{"formula": "CaAgInF6", "sg": "P42nm", "case": "p-type conduction", "xc": "r2SCAN+SOC", "remark": "The holes are so heavy that they may hop rather than move in bands, which the calculation assumes", "(S²σ/τ)_max at room temperature [×10¹⁰ W/(m K² s)]": 21, "(S²σ/τ)_max at T = 600 K [×10¹⁰ W/(m K² s)]": 18, "(S²σ/τ)_max at T = 900 K [×10¹⁰ W/(m K² s)]": 14}
{"formula": "SrSn3S4", "sg": "Pm", "xc": "r2SCAN+rVV10 and r2SCAN", "maximum squared thickness-shear coupling factor [%]": 2.9, "maximum effective transverse piezoelectric coefficient e31,f [C/m²]": 0.52, "max. energy harvesting FoM [GPa]": 0.9}
{"formula": "Mg30MnFeO32", "sg": "Pmmm", "case": "calculated at 600 K", "xc": "r2SCAN+U", "Λ_median of heat-carrying phonons [nm]": 74, "median group speed of heat-conducting phonon modes [km/s]": 6.1, "thermal-conductivity-weighted median phonon lifetime [ps]": 13}
{"formula": "strontium trisulfide", "sg": "P-421m", "xc": "DFT (r2SCAN)", "rms displacement of Sr along c at 298 K [Å]": 0.102, "rms displacement of Sr perpendicular to c at 298 K [Å]": 0.130, "rms displacement of S along c at 298 K [Å]": 0.117, "rms displacement of S perpendicular to c at 298 K [Å]": 0.106}
{"formula": "layered perovskite Li2SrTa2O7", "sg": "I4/mmm", "xc": "DFT (r2SCAN)", "remark": "without LO-TO splitting", "ω_max(Γ) [cm-1]": 788}
{"formula": "lithium magnesium orthosilicate", "sg": "P21/c", "case": "n-type conduction", "xc": "r2SCAN+SOC", "thermopower S with 1e+18 carriers/cm³ at 900 K [μV K⁻¹]": -551, "thermopower S with 1e+19 carriers/cm³ at 900 K [μV K⁻¹]": -354, "thermopower S with 1e+20 carriers/cm³ at 900 K [μV K⁻¹]": -170}
{"formula": "wurtz-stannite Ag2CdSiS4", "xc": "hybrid DFT (HSE06)", "high-frequency dielectric constant ε∞": 5.38, "RI": 2.32, "n_max − n_min": 0.074, "reflectance R (hν < Eg)": 0.158, "electronic part of the polarisability (αel) [Å³ per formula unit]": 25.2}
{"formula": "InSbTe3", "sg": "R3m", "xc": "r2SCAN+rVV10 and r2SCAN", "remark": "signs depend on the cell's orientation", "piezoelectric coefficient d15 [pC/N]": 412, "piezoelectric coefficient d22 [pC/N]": 82.6, "piezoelectric coefficient d31 [pC/N]": -0.2, "piezoelectric coefficient d33 [pC/N]": 22.3}
{"formula": "CaGd2O4", "sg": "Pnma", "xc": "DFT (r2SCAN)", "r.m.s. amplitude of vibration of calcium parallel to the a axis at 298 K [Å]": 0.093, "rms displacement u_rms of Ca along [010] at T = 298 K [Å]": 0.108, "rms displacement of Ca along c at 298 K [Å]": 0.091, "r.m.s. amplitude of vibration of gadolinium parallel to the a axis at 298 K [Å]": 0.074, "rms displacement u_rms of Gd along [010] at T = 298 K [Å]": 0.061, "rms displacement of Gd along c at 298 K [Å]": 0.073}
{"formula": "Gd3ZnAlS7", "sg": "P63", "xc": "DFT (r2SCAN)", "remark": "without LO-TO splitting", "ω_max(Γ) [cm-1]": 466}
{"formula": "CuVF6", "sg": "P-1", "xc": "hybrid DFT (HSE06)", "high-frequency dielectric constant ε∞": 2.62, "RI": 1.62, "n_max − n_min": 0.052, "reflectance R (hν < Eg)": 0.056, "electronic part of the polarisability (αel) [Å³ per formula unit]": 8.11}
{"formula": "Hg3VS2F6", "sg": "C2/m", "case": "at 300 K", "xc": "r2SCAN+U+rVV10", "phonon frequency below which 50% of the heat is carried for a grain size of 100 nm [cm-1]": 34, "phonon frequency below which 90% of the heat is carried for a grain size of 100 nm [cm-1]": 190}
{"formula": "Ca5Mn4O9", "sg": "Cm", "case": "calculated at 300 K", "xc": "r2SCAN+U", "lattice contribution to the thermal conductivity along a within one grain of size 100 nm [W m-1 K-1]": 2.3, "b-axis lattice thermal conductivity of a single 100 nm grain [W m-1 K-1]": 3.2, "κL ∥ c (within one 100 nm grain) [W m-1 K-1]": 2.2}
{"formula": "tin monosulfide", "sg": "P212121", "xc": "r2SCAN+rVV10", "max. phonon frequency [cm-1]": 300, "highest LO phonon frequency at Γ [cm-1]": 300, "phonon band center [cm-1]": 151, "θD (from mean phonon frequency) [K]": 290, "maximum phonon gap width Δω_max [cm-1]": 53, "vibrational energy at 0 K [meV atom⁻¹]": 28.1, "measured": "SnS (Pnma): Debye temperature 190 K (effective lattice temperature seen by Sn, high-temperature region, 119Sn Mössbauer recoil-free fraction)"}
{"formula": "NASICON-type SrTi4(PO4)6", "xc": "DFT (r2SCAN)", "cV(298 K) [J g⁻¹ K⁻¹]": 0.663}
{"formula": "KAlTe2", "sg": "I4/mcm", "case": "p-type conduction", "xc": "HSE06+SOC", "thermopower S with 1e+18 carriers/cm³ at 600 K [μV K⁻¹]": 664, "thermopower S with 1e+19 carriers/cm³ at 600 K [μV K⁻¹]": 466, "thermopower S with 1e+20 carriers/cm³ at 600 K [μV K⁻¹]": 271, "thermopower S with 1e+21 carriers/cm³ at 600 K [μV K⁻¹]": 95}
{"formula": "hexagonal ZIS", "sg": "P-3m1", "xc": "r2SCAN+SOC", "remark": "The undoped crystal's own electrons and holes change the coefficient by 10 μV/K or more up to 10¹⁹ per cm³ at 600 K and up to 10²⁰ at 900 K, and the second set's often at heavier doping and lower temperature too. Those values, of which some even have their sign reversed, hang on the gap, and on giving electrons and holes the same relaxation time. r2SCAN usually makes a gap too narrow. HSE06 gives these bands a gap of 1.00 eV", "intrinsic carrier concentration at room temperature [cm⁻³]": 1.3e+15, "intrinsic carrier concentration at 600 K [cm⁻³]": 5.2e+17, "intrinsic carrier concentration at 900 K [cm⁻³]": 4.6e+18}
{"formula": "CuRhSiS4", "sg": "Imma", "xc": "DFT (r2SCAN)", "max. phonon frequency [cm-1]": 471, "highest LO phonon frequency at Γ [cm-1]": 471, "phonon band center [cm-1]": 274, "θD (from mean phonon frequency) [K]": 526, "maximum phonon gap width Δω_max [cm-1]": 0, "vibrational energy at 0 K [meV atom⁻¹]": 51.0}
{"formula": "HgBeS2", "sg": "Pna21", "xc": "DFT (r2SCAN)", "Fröhlich coupling constant α for electrons": 0.871, "electron polaron binding energy Ep [meV]": 26, "electron polaron effective mass [mₑ]": 0.29, "αh": 1.61, "h⁺ polaron binding energy [meV]": 49, "average energy of the polar longitudinal-optic modes [meV]": 30}
{"formula": "potassium nitrite", "sg": "Cm", "xc": "DFT (r2SCAN)", "largest electro-optic tensor element rij [pm/V]": 2.22, "(n³r)_max [pm/V]": 7.48, "highest n³r normalized by the relative permittivity in the field direction [pm/V]": 1.81}
{"formula": "Ba4RhSbO8", "sg": "Cmmm", "case": "p-type conduction", "xc": "r2SCAN+SOC", "remark": "The undoped crystal's own electrons and holes change the coefficient by 10 μV/K or more up to 10¹⁹ per cm³ at 600 K and up to 10²⁰ at 900 K, and the second set's often at heavier doping and lower temperature too. Those values, of which some even have their sign reversed, hang on the gap, and on giving electrons and holes the same relaxation time. r2SCAN usually makes a gap too narrow. HSE06 gives these bands a gap of 1.84 eV", "thermopower S with 1e+18 carriers/cm³ at 900 K [μV K⁻¹]": -294, "thermopower S with 1e+19 carriers/cm³ at 900 K [μV K⁻¹]": -277, "thermopower S with 1e+20 carriers/cm³ at 900 K [μV K⁻¹]": 67, "thermopower S with 1e+21 carriers/cm³ at 900 K [μV K⁻¹]": 195}
{"formula": "HgZn2Se3", "sg": "Cc", "xc": "r2SCAN+SOC", "remark": "The undoped crystal's own electrons and holes change the coefficient by 10 μV/K or more up to 10¹⁸ per cm³ at 900 K, and the second set's often at heavier doping and lower temperature too. Those values hang on the gap, and on giving electrons and holes the same relaxation time. r2SCAN usually makes a gap too narrow. HSE06 gives these bands a gap of 1.32 eV", "undoped thermopower S at 600 K with relaxation time inversely proportional to the DOS [μV K⁻¹]": -658, "undoped thermopower S at 900 K with relaxation time inversely proportional to the DOS [μV K⁻¹]": -428}
{"formula": "yttrium carbodiimide", "sg": "C2/m", "case": "calculated at 300 K", "xc": "DFT (r2SCAN)", "lattice thermal conductivity along the a axis [W m-1 K-1]": 6.9, "lattice thermal conductivity along the b axis [W m-1 K-1]": 8.0, "κ_lat (c axis) [W m-1 K-1]": 14}
{"formula": "Ti9SnO20", "sg": "C2/m", "case": "holes", "xc": "r2SCAN+SOC", "thermopower S with 1e+18 carriers/cm³ at 600 K [μV K⁻¹]": 665, "thermopower S with 1e+19 carriers/cm³ at 600 K [μV K⁻¹]": 467, "thermopower S with 1e+20 carriers/cm³ at 600 K [μV K⁻¹]": 271, "thermopower S with 1e+21 carriers/cm³ at 600 K [μV K⁻¹]": 95}